{"formula": "V₄Rh", "sg": "C2/m, monoclinic", "case": "(010) slab, 6.2 Å thick layer", "xc": "r²SCAN+SOC", "vacuum work function [eV]": 4.65}
{"formula": "Ti₁₃Ni₂", "sg": "P1̄, triclinic", "xc": "LDA", "remark": "doubtful: it includes the strain energy of another functional's geometry", "formation enthalpy [eV/atom]": -0.08}
{"formula": "Ti₆In₂N", "sg": "P3̄m1, trigonal", "case": "(101̄0) slab, 20.4 Å thick layer", "xc": "HSE06", "vacuum work function [eV]": 4.19}
{"formula": "Sr₃In₂Sn₂", "sg": "Immm, orthorhombic", "case": "Zn dopant on a Sn site, 1 out of 10", "xc": "r²SCAN", "DOS within ~0.4 eV of EF [states/eV per atom]": 0.350}
{"formula": "Ti₃Ga", "case": "thin (111)-oriented layer, thickness of about 9 Å, with substitution of the outermost Ga by Zn", "xc": "WC", "magnetic moment [Bohr magnetons per atom]": 0.09}
{"formula": "La₂YO₃", "sg": "P3̄m1, trigonal", "case": "neutral antisite Y on the La sublattice, 24-atom cell, chemical potentials of the pure elements", "xc": "BEEF-vdW", "remark": "doubtful: it includes the strain energy of another functional's geometry", "E_form [eV]": 0.21}
{"formula": "Ti₂Al", "sg": "P6̄2m, hexagonal", "xc": "PET-OMat-S (machine-learned potential)", "atomic volume [Å³ per atom]": 16.9}
{"formula": "Mg₂HfZrRh₄", "sg": "P4/mmm, tetragonal", "case": "neutral vacant Rh site, 32-atom supercell", "xc": "r²SCAN", "DOS within ~0.4 eV of EF [states/eV per atom]": 0.379}